DFT results

According to r²SCAN, MgNaCsO2 (space group C2/c) has an εs of 10.3.
According to PBEsol, Ga4InAlP4Sb2 (space group P1) (remark: doubtful: it relaxed to a cell whose proportions differ from the given one's by over 8%) has an εs of 14.7.
At the r²SCAN level, RbKAu2S2 (space group Amm2) shows an εs of 8.9.
According to PBEsol, In2ScN3 (space group Imm2) (remark: doubtful) has an εs of 12.6.
At the PBEsol level, GaAl2Lu2N5 (space group R-3m) shows an εs of 38.0.
At the PBEsol level, BeMgSi2As4 (space group I-4) (remark: doubtful) shows an εs of 12.7.
At the PBEsol level, PdTlKClBr3 (space group Pm) (remark: doubtful) shows an εs of 8.9.
According to PBEsol, AuBiF4 (space group I41/amd) has an εs of 28.5.
At the PBEsol level, Co4P4SeS3 (space group R3) (biaxially strained by +2.4% in the (10-10) plane, cell otherwise fixed) (remark: doubtful) shows an εs of 28.7.
According to PBEsol, SbAs3N4O4 (space group P1) has an εs of 8.1.
According to PBEsol, LaLu3S8 (space group P1) has an εs of 12.9.
At the PBEsol level, NbAlSr2O6 (space group I4/m) (-2.4% strain applied along the [110] axis) shows an εs of 25.6. When unstrained SrAl0.5Nb0.5O3 (alloy, Fm-3m) is measured, the static permittivity is 19 (ceramic, microwave frequency, sintered at 1550 C in O2).
According to r2SCAN+D3(BJ)-ATM, Ba2CdTeO6 (space group R-3) (+2.4% biaxial strain in the (0001) plane) has an εs of 17.5.
At the PBEsol level, wurtzite GaN (space group P63mc) (+2% biaxial strain in the (10-10) plane) shows an εs of 10.9. In experiments on unstrained GaN (hexagonal, P63mc), the static permittivity is 9 (298 K).
According to PBEsol, CdSiP2 (space group I-42d) (+1% biaxial strain in the (100) plane) has an εs of 13.5.
According to PBEsol, AlIn4P5 (space group Imm2) (remark: doubtful) has an εs of 13.3.
At the LDA level, Be4Se3O (space group P-43m) (ε = +2% along [110], all other strain components zero) shows an εs of 9.8.
At the PBEsol level, Ba2GaNbO6 (space group Fm-3m) (+1.5% biaxial strain in the (111) plane) shows an εs of 38.5.
According to PBEsol, Cs4Br2IClF4 (space group Amm2) has an εs of 9.9.
According to PBEsol, VCu2AgSe4 (space group P-42m) (remark: doubtful) has an εs of 8.7.
At the r²SCAN level, scheelite-type HfSiO4 (ε_biax = +2.4% in the (110) plane) shows an εs of 15.1. When unstrained HfSiO4 (amorphous) is measured, the static permittivity is 15.
At the r²SCAN level, Cs2CdCl2Br2 (space group I4/mmm) shows an εs of 7.0.
According to PBEsol, CdZn2BeSe4 (space group P-42m) has an εs of 10.1.
According to PBEsol, RbRhSe2 (space group R-3m) (remark: doubtful) has an εs of 14.8.